With PET-MAD-S 1.6 (machine-learned potential), we obtain for InBNSb (Pmm2) (remark: without LO-TO splitting) a top optical phonon of 1021 cm⁻¹.

Calculations on Mg3SSeTe (P3m1) with PET-OMat-S (machine-learned potential) (remark: without LO-TO splitting) yield a top optical phonon of 360 cm⁻¹.

Calculations on B2NP (P-6m2) with GFN1-xTB (tight binding) (remark: without LO-TO splitting) yield a top optical phonon of 1363 cm⁻¹.

Calculations on Sc3BSn (Pm-3m) (uniaxial strain ∥ [111]: +2%) with DFT (PBEsol) (remark: without LO-TO splitting) yield a top optical phonon of 483 cm⁻¹.

Calculations on NiAl2 (P-3m1) (-1.6% uniaxial strain along [0001]) with EAM (force field) (remark: without LO-TO splitting) yield a top optical phonon of 341 cm⁻¹.

Calculations on β-SrCN2 (R-3m) with DFT (PBE) (remark: without LO-TO splitting) yield a top optical phonon of 2022 cm⁻¹.

With DFT (PBE), we obtain for Cd2ZnS2Se (Imm2) ((010) plane strained biaxially by -2.4%) (remark: without LO-TO splitting) a top optical phonon of 288 cm⁻¹.

With DFT (PBEsol), we obtain for ordered Al0.25Ga0.75P (P-43m) ((001) plane strained biaxially by -2.4%) (remark: without LO-TO splitting) a top optical phonon of 450 cm⁻¹.